With PBEsol, we obtain for the (100) surface of Ca3Cu4Ga4 [I-43m] (11.2 Å film) a surface energy per unit area of 1.33 J m⁻².
With PBEsol, we obtain for the (110) surface of Ta8Ru [I4/mmm] (20.7 Å film) a surface energy per unit area of 2.79 J m⁻².
With SevenNet-0 (machine-learned potential), we obtain for YScAu2Ga2 (11-20) [No. 164] (4.4 Å film) a surface energy per unit area of 1.06 J m⁻².
Calculations on InGaNAs (010) [No. 8] (3.7 Å film) with PET-OMAD-S (machine-learned potential) yield a surface energy per unit area of 0.29 J m⁻².